crystal; symmetry; case; method; remark; result
ordered Hf0.5Zr0.5O2; Pc; O_i–O_i complex, polar orthorhombic phase, Hf and Zr in alternate (001) planes, charge 0, at a 3-fold site of O, C1 symmetry, atom: the other of the defect's two O, with 1 O, 2 Zr and 1 Hf as neighbours; DFT-r2SCAN; the structure may be metastable in r2SCAN; "on-site force constant (stiffest axis, with all other atoms held) 28.7 eV/Å²; on-site force constant (middle axis, with all other atoms held) 17.2 eV/Å²; on-site force constant (softest axis, with all other atoms held) 5.25 eV/Å²"
rutile titanium(IV) oxide; -; H_i–Al_Ti complex, charge 0, C1 symmetry, atom: the defect's H, with 1 O and 1 Ti as neighbours; DFT-r2SCAN; the perfect host has unstable modes in r2SCAN; "on-site force constant (stiffest axis, with all other atoms held) 44.1 eV/Å²; on-site force constant (middle axis, with all other atoms held) 4.03 eV/Å²; on-site force constant (softest axis, with all other atoms held) 2.09 eV/Å²; harmonic zero-point energy with H less that with D 93 meV"
aluminium nitride; -; N_i center, charge -1, Cs symmetry, atom: the defect's N, with 1 N and 4 Al as neighbours; DFT-r2SCAN; -; "on-site force constant (stiffest axis, with all other atoms held) 43.4 eV/Å²; on-site force constant (middle axis, with all other atoms held) 21.7 eV/Å²; on-site force constant (softest axis, with all other atoms held) 6.95 eV/Å²"
C-type yttrium sesquioxide; -; O_i–Si_Y complex, charge +1, C1 symmetry, atom: the defect's Si, with 4 O as neighbours; DFT-r2SCAN; -; "on-site force constant (stiffest axis, with all other atoms held) 43.5 eV/Å²; on-site force constant (middle axis, with all other atoms held) 40.8 eV/Å²; on-site force constant (softest axis, with all other atoms held) 27.6 eV/Å²"
zinc-blende boron monoarsenide; -; H_i–Si_B complex, charge 0, C3v symmetry, atom: the defect's H, with 1 Si as neighbours; DFT-r2SCAN; -; "on-site force constant (stiffest axis, with all other atoms held) 13.3 eV/Å²; on-site force constant (middle axis, with all other atoms held) 4.42 eV/Å²; on-site force constant (softest axis, with all other atoms held) 4.41 eV/Å²; harmonic zero-point energy with H less that with D 73 meV"
alpha-aluminum(III) oxide; R-3c; O_i–Si_Al complex, charge -1, C1 symmetry, atom: the defect's O, with 4 Al and 3 O as neighbours; DFT-r2SCAN; -; "on-site force constant (stiffest axis, with all other atoms held) 32.8 eV/Å²; on-site force constant (middle axis, with all other atoms held) 20.3 eV/Å²; on-site force constant (softest axis, with all other atoms held) 18.5 eV/Å²"
cubic scandium sesquioxide; -; N_O–Mg_Sc complex, charge +3, C1 symmetry, atom: the defect's N, with 2 O and 3 Sc as neighbours; DFT-r2SCAN; -; "on-site force constant (stiffest axis, with all other atoms held) 43.0 eV/Å²; on-site force constant (middle axis, with all other atoms held) 26.7 eV/Å²; on-site force constant (softest axis, with all other atoms held) 2.97 eV/Å²"
monoclinic ZrO2; P21/c; C on O's site next to Sr on Zr's site, charge -2, at a 4-fold site of O, C1 symmetry, atom: the defect's C, with 1 O, 3 Zr and 1 Sr as neighbours; DFT-r2SCAN; the structure may be metastable in r2SCAN; "on-site force constant (stiffest axis, with all other atoms held) 30.2 eV/Å²; on-site force constant (middle axis, with all other atoms held) 16.2 eV/Å²; on-site force constant (softest axis, with all other atoms held) 10.9 eV/Å²"
hafnium(IV) oxide; Pca21; N_O–N_O complex, charge +1, at a 3-fold site of O, C1 symmetry, atom: one of the defect's two N, with 1 N, 2 Hf and 1 O as neighbours; DFT-r2SCAN; -; "on-site force constant (stiffest axis, with all other atoms held) 34.6 eV/Å²; on-site force constant (middle axis, with all other atoms held) 23.9 eV/Å²; on-site force constant (softest axis, with all other atoms held) 6.35 eV/Å²"
zinc-blende GaAs; F-43m; Si on Ga's site next to a vacancy of Ga, charge -2, Cs symmetry, atom: the defect's Si, with 4 As as neighbours; DFT-r2SCAN; -; "on-site force constant (stiffest axis, with all other atoms held) 12.9 eV/Å²; on-site force constant (middle axis, with all other atoms held) 10.9 eV/Å²; on-site force constant (softest axis, with all other atoms held) 10.8 eV/Å²"
diamond-cubic Ge; Fd-3m; P on Ge's site next to Si on Ge's site, at the measured lattice, charge +1, C3v symmetry, atom: the defect's Si, with 1 P and 3 Ge as neighbours; DFT-r2SCAN; -; "on-site force constant (stiffest axis, with all other atoms held) 12.4 eV/Å²; on-site force constant (middle axis, with all other atoms held) 12.4 eV/Å²; on-site force constant (softest axis, with all other atoms held) 10.6 eV/Å²"
β-gallium sesquioxide; C2/m; Ca_Ga–Be_Ga complex, charge 0, at a 6-fold site of Ga and a 4-fold site of Ga, C1 symmetry, atom: the defect's Be, with 4 O as neighbours; DFT-r2SCAN; -; "on-site force constant (stiffest axis, with all other atoms held) 21.3 eV/Å²; on-site force constant (middle axis, with all other atoms held) 18.6 eV/Å²; on-site force constant (softest axis, with all other atoms held) 7.03 eV/Å²"
4H-SiC; P63mc; Ga on Si's site next to interstitial C, 4H polytype, charge 0, Cs symmetry, atom: the defect's C, with 1 C, 2 Si and 1 Ga as neighbours; DFT-r2SCAN; -; "on-site force constant (stiffest axis, with all other atoms held) 80.8 eV/Å²; on-site force constant (middle axis, with all other atoms held) 12.5 eV/Å²; on-site force constant (softest axis, with all other atoms held) 8.14 eV/Å²"
gallium mononitride; -; Si_Ga–Li_Ga complex, charge 0, Cs symmetry, atom: the defect's Li, with 4 N as neighbours; DFT-r2SCAN; -; "on-site force constant (stiffest axis, with all other atoms held) 6.44 eV/Å²; on-site force constant (middle axis, with all other atoms held) 5.80 eV/Å²; on-site force constant (softest axis, with all other atoms held) 2.65 eV/Å²"
2H-moly disulfide; P63/mmc; Re_Mo–N_S complex, 2H polytype, at the measured lattice, charge 0, Cs symmetry, atom: the defect's N, with 1 Re and 2 Mo as neighbours; DFT-r2SCAN; -; "on-site force constant (stiffest axis, with all other atoms held) 16.4 eV/Å²; on-site force constant (middle axis, with all other atoms held) 15.2 eV/Å²; on-site force constant (softest axis, with all other atoms held) 14.5 eV/Å²"
wurtzite beryllium monoxide; P63mc; H_i–Li_Be complex, charge 0, Cs symmetry, atom: the defect's H, with 1 O and 1 Li as neighbours; DFT-r2SCAN; -; "on-site force constant (stiffest axis, with all other atoms held) 49.5 eV/Å²; on-site force constant (middle axis, with all other atoms held) 2.19 eV/Å²; on-site force constant (softest axis, with all other atoms held) 1.65 eV/Å²; harmonic zero-point energy with H less that with D 88 meV"
wurtzite ZnO; P63mc; Ag on Zn's site next to N on O's site, charge -1, C3v symmetry, atom: the defect's N, with 3 Zn and 1 Ag as neighbours; DFT-r2SCAN; -; "on-site force constant (stiffest axis, with all other atoms held) 17.9 eV/Å²; on-site force constant (middle axis, with all other atoms held) 17.9 eV/Å²; on-site force constant (softest axis, with all other atoms held) 8.98 eV/Å²"
indium monophosphide; -; H_i–B_In complex, charge +1, C3v symmetry, atom: the defect's B, with 3 P and 1 H as neighbours; DFT-r2SCAN; -; "on-site force constant (stiffest axis, with all other atoms held) 13.9 eV/Å²; on-site force constant (middle axis, with all other atoms held) 13.9 eV/Å²; on-site force constant (softest axis, with all other atoms held) 5.73 eV/Å²"
cuprite red copper oxide; -; Zn_Cu–N_O complex, charge 0, C3v symmetry, atom: the defect's N, with 3 Cu and 1 Zn as neighbours; DFT-r2SCAN; -; "on-site force constant (stiffest axis, with all other atoms held) 20.9 eV/Å²; on-site force constant (middle axis, with all other atoms held) 20.8 eV/Å²; on-site force constant (softest axis, with all other atoms held) 20.5 eV/Å²"
cadmium(II) telluride; -; P_Te–As_Te complex, charge +2, C1 symmetry, atom: the defect's P, with 1 As and 3 Cd as neighbours; DFT-r2SCAN; the defect has a further local mode, which wasn't calculated; "on-site force constant (stiffest axis, with all other atoms held) 10.5 eV/Å²; on-site force constant (middle axis, with all other atoms held) 9.25 eV/Å²; on-site force constant (softest axis, with all other atoms held) 7.72 eV/Å²"